OH- and H-covered GaAs(110), each outermost Ga bearing one OH and each outermost As one H, reaction O-H* + ZnEt2 → O-ZnEt* + C2H6 (first ligand exchange), 1.35 nm² surface cell by r2SCAN+rVV10 (remark: not checked against measurements) -> pre-reaction adsorption energy, negative when bound -0.87 eV, ΔE_rxn from the separated reactants to the separated products -1.47 eV, E_rxn with the gaseous product still adsorbed, relative to the separated reactants -1.74 eV, product desorption energy 0.27 eV
bare bixbyite Y2O3(111), etch step *YCl + HCl(g) → *YCl-Cl + H (on 1 O) (HCl splitting its H-Cl bond; once the site has reacted with 1 HCl), 1.94 nm² cell by HSE06-D3(BJ)//r2SCAN+rVV10 (remark: not checked against measurements) -> initial-state adsorption energy Ead (negative for binding) -0.42 eV, energy change on forming the product from the separated reactants -1.75 eV
Pd(111) (clean surface), O atom (bonded to C, and to Pd of the surface) of intact adsorbed HCOOH, surface concentration Γ = 0.95 nm⁻² by r2SCAN ΔSCF on r2SCAN+rVV10 geometries (remark: not checked against measurements) -> O 1s BE shift (after adding the work function of the surface without adsorbates, reference: O attached to C in HCOOH vapor) -1.65 eV, O 1s BE shift, initial-state part (adsorbate-free surface WF added, reference: O bonded to C in gas-phase HCOOH) 1.64 eV, electronic relaxation part of the work-function-corrected oxygen 1s XPS shift vs. O attached to C in HCOOH vapour (Φ of the adsorbate-free surface added) -3.29 eV
Cu on the Si site at the (101) twin boundary in MnP-type NiSi, boundary loaded with 0.99 solute atoms per nm² by DFT-PBEsol (remark: not checked against measurements; a lower structure may exist) -> segregation energy from the same sort of site in bulk NiSi (negative if bound) at the most stable site -0.10 eV
scission of the Si-N bond of Si(NHSiH3)(OH)2-NHSiH3 (a Si3N4 model cluster) by HF2⁻ in aqueous solution, 3 additional explicit water molecules, 1 M etchant, associative mechanism by ωB97M-V/SMD//B3LYP-D4 (remark: this method missed its lab check) -> electronic energy of TS3 (Si-N bond cleavage) relative to the separated reactants -70.9 kJ/mol
InSb:Si (F-43m, N_Si = 2.3×10²⁰ cm⁻³, 1.56% of In sites), non-SOC calculation, ordered array of charge-neutral dopants, undoped r2SCAN+rVV10 cell parameters by LAK on r2SCAN geometries (remark: not checked against measurements) -> Fermi level position above the conduction band edge of the undoped host in the rigid-band approximation (RBA) at the same electron count 0.763 eV, DOS(EF) of the pristine host under equivalent rigid-band electron doping 1.9e+21 per eV per cm³
an O vacancy near the interface of amorphous La2O3 on amorphous SiO2, 1.2 Å into the amorphous SiO2 from interface 1, total charge 0, reaction: Si-Si + HF → Si-F + H-Si by HISS (remark: one path at one site in one model; may include a change elsewhere in the stack; not checked against measurements) -> formation energy of the initial state from the neutral site and gas-phase HF -0.40 eV, apparent reaction barrier measured from the isolated neutral site and gaseous HF 1.31 eV
transition state of the gas-phase ligand exchange Ir(cod)Cp + Al(CH3)3 → Ir(CH3)(cod) + Al(CH3)2Cp, singlet path; cod: 1,5-cyclooctadiene by ωB97X-D3(BJ) -> bond-breaking Ir···C distance 2.17 Å, Mayer bond order of the scissile iridium–carbon bond 1.06, bond-breaking Al···C distance 2.56 Å, Mayer bond order of the scissile aluminum–carbon bond 0.24, forming Ir–C bond length 2.12 Å, forming-bond Ir-C Mayer BO 0.94
amorphous oxide of In and Zn in the atomic ratio 5:1, O atom (bonded to 3 In and 1 Zn at 1.99 to 2.23 Å), pristine structure from quench run 3 by LAK on r2SCAN geometries (remark: such values missed their lab check; a learned potential made the glass) -> oxygen-17 quadrupolar coupling C_Q 1.83 MHz
InP (F-43m), ordered Be-for-In substitution (1 per 8 In sites), charge-neutral In7BeP8 cell with F-43m symmetry, under [111] uniaxial tensile stress, remaining stresses zero by DFT (r2SCAN) -> transverse strain ε_[1-10] under an applied tensile strain of 1% -0.3 %, transverse strain ε_[1-10] under an applied tensile strain of 2.5% -0.7 %, transverse strain ε_[1-10] under an applied tensile strain of 5% -1.2 %, transverse strain ε_[1-10] under an applied tensile strain of 7.5% -1.7 %, transverse strain ε_[1-10] under an applied tensile strain of 8.8% -1.9 %, transverse strain ε_[1-10] under an applied tensile strain of 10% -2.0 %
(101) surface of α-cristobalite SiO2 with a single-silanol density of 4.9 nm⁻², etch step (*O)SiF2(CH3) + HF(g) → *OH + SiF3(CH3)(g) (HF breaking the last Si-O back bond), 1.63 nm² surface cell by HSE06-D3(BJ)//r2SCAN+rVV10 with a CCSD(T) cluster correction (remark: r2SCAN+rVV10 missed its lab check on barriers) -> activation energy Ea with respect to the adsorbed reactant state 1.40 eV, transition state energy ETS referenced to the free reactants 0.86 eV, ΔE‡_rev (adsorbed products → TS) 1.18 eV
the second transition state in the aqueous oxidation of the Si-Si bond of SiHF2-SiH3 (a cluster model of silicon) by H2O2 with NH3, 3 further explicit waters, etchant at 1 mol/L, its parts already together, multistep oxidation; at this point: Si-O forms, Si-Si breaks, O-O breaks and H transfer by B3LYP-D4/C-PCM -> d(Si–Si) for the bond to the leaving group 2.467 Å, absolute value of the imaginary frequency 404 cm-1